First-principles data

Q: What does r2SCAN meta-GGA give for the barium europium scandium oxide Ba15EuSc16O40 (Pm, #6)?
A: The formation energy is -3.42 eV per atom.